First-principles data

Na2SrPbCl6 (R3), neutral H interstitial, 40-atom cell
functional: vdW-DF2
net spin moment of the cell: 1 μB
largest spin moment on one atom: 0.315 μB

YNi<sub>4</sub>Zn<sub>8</sub> (C2/m, No. 12), neutral N interstitial, 26-atom supercell
functional: r²SCAN
largest shift of a host atom: 0.183 Å

SiGe<sub>2</sub> (C222<sub>1</sub>, No. 20)
functional: PET-OMAD-S (machine-learned potential)
elastic Debye temperature: 347.3 K

SnB2TiO6 (R-3), Hf substituting for Ti, 1 in 4
functional: GGA-PBEsol
substitution energy: -1.2 eV

La2SbSe (R-3m), (11-20) surface, 6.6 Å film
functional: TM
density of states within about 0.2 eV of the Fermi level: 0.468 states/eV per atom

Rh<sub>2</sub>Co<sub>3</sub> (10-11) surface (R-3m, No. 166), t<sub>film</sub> = 4.5 Å
functional: PBEsol+SOC
work function: 4.8 eV

ordered Zr<sub>0.25</sub>Ti<sub>0.75</sub>Fe (P4/mmm, No. 123), neutral Fe vacancy, 32 atoms per supercell, pure elements as reference
functional: SevenNet-l3i5 (machine-learned potential)
formation energy: 1.8 eV

Ta<sub>2</sub>S<sub>3</sub>, (110)-oriented film, roughly 11 Å in thickness, outermost Ta sites occupied by V
functional: HSE
calculated smallest direct gap: 0.243 eV

Sc3Ag3InSe8 (R-3m), neutral In-on-Sc antisite, 30-atom cell
functional: r2SCAN+D3(BJ)-ATM
density of states within about 0.4 eV of the Fermi level: 0.409 states/eV per atom

PdZrWSe<sub>6</sub>, neutral Se vacancy (site 2 of 6) in a sheet, 27 atoms per supercell, pure elements as reference
functional: r2SCAN+SOC
remark: doubtful: it includes the strain energy of another functional's geometry
formation energy: 1.3 eV

Ru<sub>9</sub>Zn<sub>7</sub>Sb<sub>8</sub> (Fm-3m, No. 225), Sb-site Ge (4-fold site), 1 of 8 replaced
functional: GGA-PBEsol
substitution energy: 0.5 eV

YAg2In (Fm-3m)
functional: r2SCAN+rVV10
formation energy: -0.4 eV per atom

Ti<sub>3</sub>MoRu<sub>2</sub> (P4/mmm, No. 123)
functional: HSE
density of states within about 0.4 eV of the Fermi level: 0.544 states/eV per atom

MnNiSTe (R3m), neutral Te vacancy, 28-atom cell, from the pure elements
functional: PET-OMat-S (machine-learned potential)
remark: doubtful: it includes the strain energy of another functional's geometry
formation energy: 2.6 eV

NiCuGa<sub>4</sub> (Fmmm, No. 69)
functional: DFT-LDA
density of states within about 0.4 eV of the Fermi level: 0.426 states/eV per atom

Sr<sub>2</sub>AlNbO<sub>6</sub> (Fm-3m, No. 225), Al-site Be, 1 of 4 replaced
functional: r2SCAN+rVV10
substitution energy: 5.0 eV